First-principles data

crystal, space group, system, functional, remark, result
amorphous In-Ga-Zn oxide (In:Ga:Zn = 2:1:1), -, "Ga atom (bonded to 4 O; 3.50 Å from the defect) at an O vacancy holding one H (charge -1; as H on metal; the missing O was bonded to 1 In, 1 Ga and 2 Zn; nearest metals In at 1.8 Å, Zn at 2.0 Å, Zn at 2.3 Å, Ga at 2.7 Å and Ga at 3.5 Å)", LAK on r²SCAN geometries, "such values missed their lab check; a learned potential made the glass; it may ionize in a larger cell; metals trap two of the electrons, and in HSE06 such forms are almost never as stable as charge +1", ⁷¹Ga quadrupolar coupling constant C_Q 23.7 MHz
"WCl₆/RuAl(110), clean surface", -, "not dissociated, surface concentration 1.00E14 cm-2", rev-vdW-DF2, "the same calculation in r2SCAN+rVV10 missed its lab check; at best metastable, as a reacted form is lower in r2SCAN+rVV10", E_ads (negative for stable adsorption) -2.72 eV
aqueous-phase scission of the silicon–oxygen bond in Si(OH)₂F-OSi(OH)₃ (a molecular model for SiO₂) by HCl, -, "3 extra explicit H2O, [preassociated etchant] = 1 M, associative mechanism", LC-ωPBE-D3(BJ)/SMD//B3LYP-D4, this method missed its lab check, "free energy of activation ΔG_act (25 °C, max. rise from reactants or any prior minimum) 84.1 kJ mol⁻¹; log10 k (Eyring, per bond, k in s⁻¹, 25 °C, 1 M preassociated etchant) -1.9"
Ru substituting for Si at the Σ11 (113)[1-10] symmetric tilt grain boundary in fluorite CoSi2, -, 1.07 solute atoms per nm², DFT-r2SCAN, -, nearest-neighbour Ru–Si spacing (minimum) 2.40 Å; nearest-neighbour Ru–Co spacing (minimum) 2.69 Å; dilation normal to the GB plane relative to the clean GB -0.03 Å
the gas-phase dissociative electron attachment e⁻ + AlCpCl2 → AlCpCl⁻ (rearranged) + Cl, -, -, r²SCAN-D4//ωB97X-D3(BJ), not checked against measurements, thermodynamic threshold energy at 0 K 3.20 eV
amorphous HfO2 with 6.7 F per nm², -, -, HSE06 ΔSCF on r²SCAN+rVV10 geometries, "its lab check passed, but had no case like this; one small patch, and a learned potential made the glass; the surface is metastable, as it has a lower form; its calibration, in a metal, may not carry over", "hafnium 4f7/2 ionisation energy (interior line, approx. 7 Å below the surface, relative to vacuum, calibrated against a single measured line) 21.89 eV"
adsorbed HCO on Hf/N-terminated HfN(100), -, -, rev-vdW-DF2, this method missed its lab check; the program warned about an electronic state, "reaction energy to form it from the gases CH₄, H₂O and H₂ 0.91 eV"
diamond cubic Si, No. 227, "Hᵢ-Zn_Si, spin magnetic moments of 1 and 0 μB in charge states 0 and -1, respectively", DFT-HSE06, from an extrapolated curve; such values missed their lab check, "ΔE_rel at q = 0, initial geometry q = -1 0.12 eV; HR factor, q = 0, starting at the q = -1 geometry 5.0"